Simulation summary

The Sn_Sc defect (site 3 of 4) in YSc4InN6 (Cm) (1 in 8) was studied in DFT-PBE (remark: doubtful: it includes the strain energy of another functional's geometry), where its energy of substitution equals 5.53 eV.
Within DFT-PBEsol, the Se_P defect in ordered SnAs0.75P0.25 (Pm-3m) (1 in 4) (remark: doubtful: it includes the strain energy of another functional's geometry) is found to have an energy of substitution of -0.94 eV.
The Na_Ta defect in TaNbVN3 (P3m1) (1 in 4) was studied in revTPSS (remark: doubtful: it includes the strain energy of another functional's geometry), where its energy of substitution equals 4.47 eV.
Within AM05, the B_C defect (site 3 of 3) in Hf3ZrC3N (R3m) (1 in 12) (remark: doubtful: it includes the strain energy of another functional's geometry) is found to have an energy of substitution of 1.05 eV.
The Mo_W defect in NbWSe2Te2 (P3m1) (1 in 4) was studied in PBE+D3(BJ), where its energy of substitution equals -0.52 eV.
The Co_Si defect (site 3 of 11) in GeSi11 (P3m1) (1 in 33) was studied in DFT (LDA), where its energy of substitution equals 1.62 eV.
Within PET-OMat-S+D3(BJ) (machine-learned potential), the B_Si defect (site 1 of 2) in 4H-carborundum (1 in 16) is found to have an energy of substitution of 2.34 eV.
The Cr_Mo defect in MoSSe (P-3m1) (under -3% of biaxial strain in the (0001) plane (on the ordered crystal's own axes), 1 in 8) was studied in optB88-vdW (remark: doubtful: it includes the strain energy of another functional's geometry), where its energy of substitution equals 0.54 eV.
The O_N defect (next to 4 Hf and 2 Ti) in ordered Hf0.5Zr0.25Ti0.25N (Pmmm) (1 in 16) was studied in MACE-MPA-0 (machine-learned potential), where its energy of substitution equals -1.42 eV.
Sb substituting for Ge (site 2 of 6) in Ge3Si2 (P1) (1 in 18) was studied in DFT-PBE (remark: doubtful: it includes the strain energy of another functional's geometry), where its energy of substitution equals 0.88 eV.
Within LAK, As substituting for Se (site 2 of 3) in SnSSe (P3m1) (1 in 12) (remark: doubtful: it includes the strain energy of another functional's geometry) is found to have an energy of substitution of 1.81 eV.
Within DFT (LDA), the As_Ge defect (site 3 of 4) in Ge4Si3C3 (Cm) (1 in 12) (remark: doubtful: it includes the strain energy of another functional's geometry) is found to have an energy of substitution of 1.54 eV.
Within DFT-r2SCAN, the Sb_Ru defect in cubic ruthenium ditelluride (1 in 8) (remark: doubtful: it includes the strain energy of another functional's geometry) is found to have an energy of substitution of 2.71 eV.
The Ge_Al defect in ordered ScIn0.5Al0.5O3 (R3) (1 in 4) was studied in DFT (LDA), where its energy of substitution equals 5.25 eV.
Within DFT-PBE, the Y_Sr defect in SrCu2O3 (Pmmn) (1 in 8) is found to have an energy of substitution of -1.65 eV.
Sn substituting for Mg in Mg4Ag3Au (Im-3m) (1 in 16) was studied in DFT-r2SCAN, where its energy of substitution equals 0.62 eV.
The W_Hf defect (6-fold site) in Hf2Zr2N3 (R3m) (1 in 8) was studied in DFT-r2SCAN (remark: doubtful: it includes the strain energy of another functional's geometry), where its energy of substitution equals 3.91 eV.
Zn substituting for In in InGa3Te4 (P3m1) (1 in 4) was studied in MACE-MPA-0 (machine-learned potential) (remark: doubtful: it includes the strain energy of another functional's geometry), where its energy of substitution equals 0.19 eV.
Within PET-OMat-S (machine-learned potential), vanadium substituting for Mo in TaMoS4 (P-6m2) (under +1% of biaxial strain in the (0001) plane, 1 in 4) (remark: doubtful: it includes the strain energy of another functional's geometry) is found to have an energy of substitution of -0.05 eV.
Ga substituting for Sn in Ba2TiSnO6 (Fm-3m) (1 in 4) was studied in PET-MAD-S 1.6+D3(BJ) (machine-learned potential), where its energy of substitution equals 1.06 eV.
Within MACE-MPA-0 (machine-learned potential), the Sc_Hf defect in HfRh3 (Pm-3m) (1 in 8) is found to have an energy of substitution of 0.67 eV.
The In_Mo defect (site 1 of 4) in ordered MoS1.25Se0.75 (P3m1) (1 in 12) was studied in PBE+D3(BJ), where its energy of substitution equals 4.56 eV.
Within DFT (LDA), the Si_Ga defect in Sc2GaN3 (P-3m1) (1 in 4) (remark: doubtful: it includes the strain energy of another functional's geometry) is found to have an energy of substitution of -0.83 eV.
Al substituting for Si in Ta6GeSi (Pm-3) (1 in 4) was studied in DFT-r2SCAN, where its energy of substitution equals 0.45 eV.
Within DFT-PBE, Ga substituting for Sn in SnGe6Si (P3m1) (1 in 4) (remark: doubtful: it includes the strain energy of another functional's geometry) is found to have an energy of substitution of -0.42 eV.
The Zr_Ta defect (12-fold site) in Ta3B4 (Immm) (1 in 15) was studied in PET-OMat-S (machine-learned potential), where its energy of substitution equals -0.85 eV.
The Bi_S defect in ordered HfS0.5Se1.5 (P-3m1) (1 in 6) was studied in DFT (LDA) (remark: doubtful: it includes the strain energy of another functional's geometry), where its energy of substitution equals 3.26 eV.
Within DFT-PBE, the Sb_Te defect in a sheet of molybdenum(IV) telluride (MoTe2) (1 in 24) (remark: doubtful: it includes the strain energy of another functional's geometry) is found to have an energy of substitution of 1.25 eV.
N substituting for O in La2O3 (P6/mmm) (1 in 18) was studied in DFT-PBE, where its energy of substitution equals 5.38 eV.
Within AM05, the C_N defect in Zr2AlN MAX phase (1 in 8) (remark: doubtful: it includes the strain energy of another functional's geometry) is found to have an energy of substitution of 1.61 eV.
The Sn_Sb defect in antimony(III) bromide (SbBr3) (R-3) (1 in 8) was studied in PBE+D3(BJ), where its energy of substitution equals -0.06 eV.
The As_Te defect in tellurium-I (1 in 27) was studied in DFT-PBEsol (remark: doubtful), where its energy of substitution equals 0.10 eV.